Calculated properties

orthorhombic Mn1 Rh5 [No. 65]
functional: r2SCAN
net moment: 0.33 μB per atom

trigonal Ba3 Fe2 O9 Y1 [No. 164]
functional: r2SCAN+U
net moment: 0.47 μB per atom

AmI2 [P21/c]
functional: r2SCAN+rVV10
net moment: 2.33 μB per atom

CuZnSi2O6 [C2/c]
functional: r2SCAN+U
net moment: 0.00 μB per atom

monoclinic Sc5 Zr1 [No. 8]
functional: r2SCAN
net moment: 0.41 μB per atom

rhombohedral Co1 Ni2 Sn4 [No. 166]
functional: r2SCAN
net moment: 0.00 μB per atom

cubic Mn2 Ni1 Te4 [No. 227]
functional: r2SCAN
net moment: 0.89 μB per atom

rhombohedral Fe6 Si1 [No. 166]
functional: r2SCAN
net moment: 2.12 μB per atom

monoclinic I1 Mn1 Sb1 Te2 [No. 12]
functional: r2SCAN+rVV10
net moment: 0.00 μB per atom

orthorhombic Co1 F5 Fr1 O1 Ti1 [No. 74]
functional: r2SCAN+U
net moment: 0.00 μB per atom

monoclinic Co1 Cs1 Mo2 O8 [No. 12]
functional: r2SCAN+U
net moment: 0.00 μB per atom

C20H20CuN10O8 [P-1]
functional: r2SCAN+rVV10
net moment: 0.02 μB per atom